Simulation summary

- Nb8In (I4/mmm), (110) surface, 6.9 Å film: rMS-RPBEl (remark: doubtful: it includes the strain energy of another functional's geometry) surface formation energy 2.6 J/m^2
- (10-10) ScCuGe surface (P-62m), film 5.6 angstroms in thickness: r²SCAN+SOC (remark: doubtful: it includes the strain energy of another functional's geometry) surface formation energy 1.8 J/m^2
- (0001) Pt7Au2 surface (P-31m), film 20.6 angstroms in thickness: DFT-r2SCAN surface formation energy 1.6 J/m^2
- (001) SrMgSn surface (Pnma), film 13.1 angstroms in thickness: TM (remark: doubtful: it includes the strain energy of another functional's geometry) surface formation energy 0.9 J/m^2
- (10-11) Ag5Al2 surface (R-3m), film 7.5 angstroms in thickness: DFT-r2SCAN (remark: doubtful: the cells may differ in a second way, such as a distortion that only some of them made, so their differences needn't come from the stated change) surface formation energy 1.0 J/m^2
- (101) Mo4BSi surface (P4/mcc), film 7.4 angstroms in thickness: r²SCAN+SOC (remark: doubtful: it includes the strain energy of another functional's geometry) surface formation energy 2.7 J/m^2
- (110) FrInO2 surface (I-42d), film 15.7 angstroms in thickness: DFT-PBEsol surface formation energy 0.7 J/m^2
- (001) NaSO4 surface (P-1), film 11.5 angstroms in thickness: DFT-HSE06 surface formation energy 0.2 J/m^2
- (100) MgGaNO surface (Pca2_1), film 5.6 angstroms in thickness: MACE-MPA-0+D3(BJ) (machine-learned potential) surface formation energy 1.7 J/m^2
- (100) La3IrAu surface (Cmcm), film 8.3 angstroms in thickness: DFT-HSE06 (remark: doubtful: it includes the strain energy of another functional's geometry) surface formation energy 0.9 J/m^2
- (10-10) SrCaGe surface (P-62m), film 6.9 angstroms in thickness: HSE03+SOC (remark: doubtful: it includes the strain energy of another functional's geometry) surface formation energy 0.7 J/m^2
- (001) MnCoPt2Ni2 surface (P2/m), film 12.7 angstroms in thickness: PET-OMat-S (machine-learned potential) surface formation energy 1.4 J/m^2
- (010) Ti2VSi2Ge surface (Cmmm), film 4.3 angstroms in thickness: PET-OMat-S (machine-learned potential) surface formation energy 1.0 J/m^2
- Hf4C2AsS (P-6m2), (11-20) surface, 8.4 Å film: optB88-vdW (remark: doubtful: it includes the strain energy of another functional's geometry) surface formation energy 2.5 J/m^2
- (100) MgZn5O6 surface (C2/m), film 6.4 angstroms in thickness: DFT (LDA) (remark: doubtful: it includes the strain energy of another functional's geometry) surface formation energy 1.0 J/m^2
- (101) Mn4FeNi5 surface (P4/mmm), film 10.7 angstroms in thickness: PET-OMat-S (machine-learned potential) surface formation energy 2.2 J/m^2
- Ru4Ir4Co (I4/mmm), (110) surface, 11.3 Å film: PET-OMat-S (machine-learned potential) surface formation energy 3.1 J/m^2
- BaCaCdAs2 (Cmc21), (100) surface, 6.6 Å film: DFT-PBEsol surface formation energy 0.9 J/m^2
- Ca2NH (R-3m), (11-20) surface, 3.5 Å film: BEEF-vdW (remark: doubtful: it includes the strain energy of another functional's geometry) surface formation energy 0.9 J/m^2
- (010) LiLa2O3H surface (Immm), film 7.5 angstroms in thickness: DFT-r2SCAN surface formation energy 1.0 J/m^2
- NaLi4NBr2 (R-3m), (11-20) surface, 7.6 Å film: MACE-MPA-0 (machine-learned potential) surface formation energy 0.3 J/m^2
- (010) TiPd surface (P2_1/m), film 6.8 angstroms in thickness: DFT-HSE06 (remark: doubtful: it includes the strain energy of another functional's geometry) surface formation energy 2.0 J/m^2
- SrRuP (P4/nmm), (100) surface, 8.0 Å film: DFT-HSE06 (remark: doubtful: it includes the strain energy of another functional's geometry) surface formation energy 1.2 J/m^2
- Li2IrSi3 (P63/mmc), (10-10) surface, 4.3 Å film: DFT-PBEsol surface formation energy 1.0 J/m^2